We ran r2SCAN meta-GGA on Ba3Sc2Cu2O5S2 (space group I4/mmm) and found that its lowest optical phonon frequency at Γ (imaginary shown as negative) is 43.62 cm^-1.

We ran r2SCAN meta-GGA on orthorhombic W2IrNi (space group Pmm2, No. 25) (remark: doubtful: differences from other cells or methods may come from unequal k-meshes, smearings or other settings) and found that its lowest optical phonon frequency at Γ (imaginary shown as negative) is 90.63 cm^-1.

When trigonal Mg3Mn3Se4Te2 (space group P3m1, No. 156) ((0001) biaxial strain, ε = +1%) is calculated with DFT (PBEsol) (remark: not the ground state), the lowest optical phonon frequency at Γ (imaginary shown as negative) is 21.66 cm^-1.

We ran HSE06 hybrid DFT on cubic Mn3Pb (space group Fm-3m, No. 225) (lattice fixed to that of Mn3Ge) (remark: doubtful) and found that its lowest optical phonon frequency at Γ (imaginary shown as negative) is 145.5 cm^-1.

When rhombohedral Al4PAs2Sb (space group R3m, No. 160) is calculated with DFT (PBEsol), the lowest optical phonon frequency at Γ (imaginary shown as negative) is 46.67 cm^-1.

When rhombohedral Cu3VSe3Te (space group R3m, No. 160) is calculated with PET-OMAD-S+D3(BJ) (machine-learned potential), the lowest optical phonon frequency at Γ (imaginary shown as negative) is 62.54 cm^-1, the mean κ_lat (T = 300 K) is 5.834 W m-1 K-1, the lattice thermal conductivity κ_⊥ (normal to c) at 300 K is 5.719 W m-1 K-1, the c-axis component of the lattice thermal conductivity tensor at 300 K is 6.063 W m-1 K-1 and the directionally averaged lattice thermal conductivity at 300 K without isotope scattering is 5.936 W m-1 K-1.

We ran HSE06 hybrid DFT on PtPdSi4 (space group P4/mmm) and found that its lowest optical phonon frequency at Γ (imaginary shown as negative) is 84.63 cm^-1.

We ran DFT (PBEsol) on CsRbOsO2F4 (space group Cm) (-3% biaxial strain in the (001) plane) and found that its lowest optical phonon frequency at Γ (imaginary shown as negative) is 50.16 cm^-1.

When triclinic InBr2I (space group P-1, No. 2) (under 2 GPa pressure) is calculated with PET-OMat-S+D3(BJ) (machine-learned potential), the lowest optical phonon frequency at Γ (imaginary shown as negative) is 38.24 cm^-1.

We ran r2SCAN+D3(BJ) on PN2F5 (space group P1) (at 1.5 GPa) and found that its lowest optical phonon frequency at Γ (imaginary shown as negative) is 46.85 cm^-1.

We ran MACE-MPA-0 (machine-learned potential) on rhombohedral KLi4NBr2 (space group R-3m, No. 166) and found that its lowest optical phonon frequency at Γ (imaginary shown as negative) is 72.13 cm^-1.

When CTe2 (space group Ibam) is calculated with optB88-vdW, the lowest optical phonon frequency at Γ (imaginary shown as negative) is 38.21 cm^-1.

When rhombohedral ScFeO3 (space group R-3c, No. 167) is calculated with DFT (PBEsol) (remark: doubtful), the lowest optical phonon frequency at Γ (imaginary shown as negative) is -198.2 cm^-1.

We ran PET-MAD-S 1.6 (machine-learned potential) on ZrGa2-type TiAl2 ((100) biaxial strain, ε = -1%) and found that its lowest optical phonon frequency at Γ (imaginary shown as negative) is 215.6 cm^-1.

We ran HSE06 hybrid DFT on cubic FeSi (space group Pm-3m, No. 221) ((111) biaxial strain, ε = -2%) and found that its lowest optical phonon frequency at Γ (imaginary shown as negative) is 278.4 cm^-1.

We ran rVV10 on Ti2SnS5Se (space group P3m1) and found that its lowest optical phonon frequency at Γ (imaginary shown as negative) is 23.51 cm^-1.

We ran r2SCAN meta-GGA on In4SbPBi2 (space group I-4) and found that its lowest optical phonon frequency at Γ (imaginary shown as negative) is 32.83 cm^-1.

We ran r2SCAN meta-GGA on MgZn4Se3Te2 (space group R3m) and found that its lowest optical phonon frequency at Γ (imaginary shown as negative) is 28.67 cm^-1.

When hexagonal Al2InP3 (space group P6_322, No. 182) ((10-10) biaxial strain, ε = -1.2%) is calculated with PET-OMAD-S (machine-learned potential), the lowest optical phonon frequency at Γ (imaginary shown as negative) is 58.94 cm^-1.

We ran MACE-MPA-0 (machine-learned potential) on PbSn4Te5 (space group R-3m) and found that its lowest optical phonon frequency at Γ (imaginary shown as negative) is 10.84 cm^-1.

We ran PET-OMat-S (machine-learned potential) on Sc2InYN4 (space group P2/m) and found that its lowest optical phonon frequency at Γ (imaginary shown as negative) is 111.1 cm^-1, its mean κ_lat (T = 300 K) is 7.535 W m-1 K-1 and its directionally averaged lattice thermal conductivity at 300 K without isotope scattering is 7.538 W m-1 K-1.

We ran PET-MAD-S 1.6 (machine-learned potential) on rhombohedral In5P2AsSb2 (space group R3m, No. 160) and found that its lowest optical phonon frequency at Γ (imaginary shown as negative) is 28.87 cm^-1, its mean κ_lat (T = 300 K) is 10.58 W m-1 K-1, its lattice thermal conductivity κ_⊥ (normal to c) at 300 K is 11.83 W m-1 K-1 and its directionally averaged lattice thermal conductivity at 300 K without isotope scattering is 10.62 W m-1 K-1.

When rhombohedral TiZrSnSe6 (space group R3, No. 146) (lattice fixed to that of HfZrSnSe6) is calculated with rVV10, the lowest optical phonon frequency at Γ (imaginary shown as negative) is 29.57 cm^-1.

When PtPd2Cd (space group P4/mmm) is calculated with DFT (PBEsol), the lowest optical phonon frequency at Γ (imaginary shown as negative) is 119.4 cm^-1.

When orthorhombic NbTiSi4 (space group Amm2, No. 38) is calculated with PET-OMat-S (machine-learned potential), the lowest optical phonon frequency at Γ (imaginary shown as negative) is 147.7 cm^-1.

When tetragonal BaAg2Si2 (space group I4/mmm, No. 139) ((110) biaxial strain, ε = +1%) is calculated with PET-OMat-S (machine-learned potential), the lowest optical phonon frequency at Γ (imaginary shown as negative) is 67.26 cm^-1.

We ran r2SCAN meta-GGA on monoclinic CuBOSe (space group Cc, No. 9) (under 6 GPa pressure) and found that its lowest optical phonon frequency at Γ (imaginary shown as negative) is 50.02 cm^-1, its direction-averaged optical dielectric constant is 7.594 and its mean long-wavelength refractive index is 2.756.

We ran DFT (PBEsol) on trigonal GaAl5N6 (space group P3m1, No. 156) (uniaxially strained by -1% along [0001]) and found that its lowest optical phonon frequency at Γ (imaginary shown as negative) is 95.96 cm^-1, its mean κ_lat (T = 300 K) is 132.2 W m-1 K-1, its lattice thermal conductivity κ_⊥ (normal to c) at 300 K is 169.0 W m-1 K-1 and its directionally averaged lattice thermal conductivity at 300 K without isotope scattering is 136.3 W m-1 K-1.

We ran r2SCAN meta-GGA on B20 RuGe (space group P213) (+1.5% biaxial strain in the (111) plane) and found that its lowest optical phonon frequency at Γ (imaginary shown as negative) is 118.1 cm^-1, its mean κ_lat (T = 300 K) is 8.005 W m-1 K-1, its lattice thermal conductivity κ_⊥ (normal to c) at 300 K is 7.933 W m-1 K-1, its c-axis component of the lattice thermal conductivity tensor at 300 K is 8.149 W m-1 K-1 and its directionally averaged lattice thermal conductivity at 300 K without isotope scattering is 8.273 W m-1 K-1.

We ran DFT (PBEsol) on tetragonal Cu3Ga3SiSe8 (space group P-4, No. 81) and found that its lowest optical phonon frequency at Γ (imaginary shown as negative) is 58.21 cm^-1.

We ran SG4 on CaMgZn2In (space group I-4m2) (on the lattice of CaMgZn2Al) and found that its lowest optical phonon frequency at Γ (imaginary shown as negative) is 99.01 cm^-1.

We ran r2SCAN meta-GGA on rhombohedral CaCrF6 (space group R-3, No. 148) and found that its lowest optical phonon frequency at Γ (imaginary shown as negative) is 99.19 cm^-1.